Calculated properties

According to HSE06 hybrid DFT, V2MoGe2 (space group P4/mbm) has a bulk modulus K of 205 GPa.
According to PET-MAD-S 1.6 (machine-learned potential), Au7Cd3 (space group C2/m) has a bulk modulus K of 105 GPa.
According to PET-OMat-S (machine-learned potential), TiV₃C₂AsP (space group Cm, #8) has a bulk modulus K of 193 GPa.
According to PET-OMat-S (machine-learned potential), TiRuFeGe (space group F4̄3m, #216) has a bulk modulus K of 216 GPa.
According to r2SCAN meta-GGA, Ga₂AlInP₃As (space group Cm, #8) has a bulk modulus K of 79 GPa.
At the MACE-MPA-0 (machine-learned potential) level, Ta₄Nb₄HfTiC₁₀ (space group P2/m, #10) shows a bulk modulus K of 336 GPa.
According to DFT (PBEsol), InCuGa₂O₄ (space group P6̄m2, #187) has a bulk modulus K of 151 GPa.
At the MACE-MPA-0 (machine-learned potential) level, KRb₂Sn₂Cl₈ (space group P1̄, #2) shows a bulk modulus K of 7 GPa.
At the SevenNet-0 (machine-learned potential) level, LuAlF₆ (space group Fm3̄m, #225) shows a bulk modulus K of 99 GPa.
At the SevenNet-0 (machine-learned potential) level, EuZnSbF (space group P4/nmm, #129) shows a bulk modulus K of 51 GPa.
At the MACE-MPA-0 (machine-learned potential) level, YCuP (space group I41md) shows a bulk modulus K of 107 GPa.
At the r2SCAN meta-GGA level, CrPt₃ (space group P6₃/mmc, #194) shows a bulk modulus K of 224 GPa.
According to DFT (PBEsol), Mn₂Fe₂Co₃ (space group Imm2, #44) (remark: doubtful) has a bulk modulus K of 218 GPa.
According to DFT (PBEsol), RbKCd₂As₂ (space group P3̄m1, #164) has a bulk modulus K of 28 GPa.
According to rigid-ion Morse (force field), Sr₃ScCrO₆ (space group R3̄c, #167) (remark: not the ground state) has a bulk modulus K of 99 GPa.
At the r2SCAN meta-GGA level, NaCdP (space group F4̄3m, #216) shows a bulk modulus K of 51 GPa.
At the rVV10 level, SnB₂O₃F₂ (space group P31m, #157) shows a bulk modulus K of 71 GPa.
At the DFT (PBEsol) level, FrCuAs (space group C2/m, #12) shows a bulk modulus K of 23 GPa.
At the r2SCAN meta-GGA level, Gd₃YSc₄O₁₂ (space group Pm, #6) shows a bulk modulus K of 178 GPa.
According to PET-OMat-S (machine-learned potential), Y₃PtIn₅ (space group P6̄2m, #189) has a bulk modulus K of 68 GPa.
According to SevenNet-l3i5 (machine-learned potential), CsBrF (space group I4/mmm) has a bulk modulus K of 13 GPa.
According to HSE06 hybrid DFT, Ba₂Cu₂S₃O (space group Fmmm, #69) has a bulk modulus K of 60 GPa.
At the HSE06 hybrid DFT level, FeCoPt₆ (space group Fm3̄m, #225) shows a bulk modulus K of 235 GPa.
According to DFT (PBEsol), AgZn₂AlSe₄ (space group I4̄2m, #121) has a bulk modulus K of 64 GPa.
According to DFT (PBEsol), Y5PdTe4 (space group I4/m) has a bulk modulus K of 66 GPa.
At the PET-OMat-S (machine-learned potential) level, SrAu₂SnSe₄ (space group I222, #23) shows a bulk modulus K of 22 GPa.
At the DFT-LDA level, Cs2PdS2 (space group Immm) shows a bulk modulus K of 42 GPa.
According to MACE-MPA-0 (machine-learned potential), MnPdNi4 (space group P4mm) has a bulk modulus K of 166 GPa.
At the DFT (PBEsol) level, Mg₆Pd₅Sn (space group Immm, #71) shows a bulk modulus K of 93 GPa.
At the PET-OMat-S+D3(BJ) (machine-learned potential) level, Pt2AgS3 (space group P-3m1) shows a bulk modulus K of 80 GPa.
At the MACE-MPA-0 (machine-learned potential) level, WMoCr (space group P4/nmm) shows a bulk modulus K of 303 GPa.
At the r2SCAN meta-GGA level, Sr₄PSbCl₂ (space group P2/m, #10) shows a bulk modulus K of 29 GPa.